Computed values

crystal; space group; system; functional; remark; E_f [eV/atom]; measured
AlAg; Pm-3m; -; PBEsol; -; 0.00; -
Fe4Ni; Fmmm; -; PET-OMat-S (machine-learned potential); -; 0.00; -
WC-type tantalum mononitride; -; -; PBE; -; -1.13; TaN (phase not stated): formation enthalpy = -58.2 kcal/mol (298 K)
ScSb3SeTe5; Cm; -; PBE+D3(BJ); -; -0.38; -
Pb2ZrNbO6; P4/mmm; -; PBE; doubtful: it includes the strain energy of another functional's geometry; -2.18; -
CdNiCl4; C2/m; -; r²SCAN+rVV10; doubtful: it includes the strain energy of another functional's geometry; -1.24; -
Rb2LiSbI6; Fm-3m; -; LDA; -; -1.49; -
L21 TbAu2In; -; -; PBEsol; -; -0.71; -
V4S7Se; R3m; -; LDA; doubtful: it includes the strain energy of another functional's geometry; -0.91; -
TaNbCN; Pm; -; r²SCAN; -; -0.51; -
W3Pd2Si4; C2/m; -; TPSS; doubtful: it includes the strain energy of another functional's geometry; -0.05; -
W3O8; Cmmm; -; MS2; doubtful: it includes the strain energy of another functional's geometry; -2.10; W3O8 (monoclinic): formation enthalpy = -2274 kJ/mol (298 K)
BaLu2Zr; P-6m2; -; PBEsol; -; 0.22; -
MnFePtNi9; P3m1; -; MACE-MPA-0 (machine-learned potential); -; -0.09; -
Ir3RhAl4; Im-3m; -; PET-OMat-S (machine-learned potential); -; -0.99; -
CoNiAl2; Fm-3m; -; optB88-vdW; -; -0.62; -
CoNi2Cu2; R3m; -; LDA; doubtful: it includes the strain energy of another functional's geometry; 0.04; -
MgPt3O6; Cmmm; -; MACE-MPA-0 (machine-learned potential); -; -1.11; -
Mg2ZnPd; Fm-3m; -; PET-OMat-S (machine-learned potential); -; -0.42; -
In2AlAs3; Cm; Cm order; PBE; -; -0.31; -
zirconium disilicide; Fddd; -; r²SCAN+rVV10; doubtful: it includes the strain energy of another functional's geometry; -0.56; ZrSi2 (Cmcm): formation enthalpy = -162 kJ/mol
Hg2ZnSeTe2; I-4m2; -; SevenNet-l3i5 (machine-learned potential); -; -0.28; -
TaNiIn2; I4/mmm; -; PBEsol; -; 0.32; -
Nb12Pt2AgAl; P2/m; -; MACE-MPA-0 (machine-learned potential); -; -0.23; -